Calculated properties

interstitial C at the Σ23 (5 -14 3)/(-5 -13 6) asymmetric GB of bcc Mo, θ = 40.5°, site ranked 69 of 82 from the most stable by a learned potential, 0.66 solute atoms per nm²
functional: RPBE
remark: not checked against measurements
segregation energy vs. lowest-energy bulk site in Mo (E_seg < 0: bound): -0.16 eV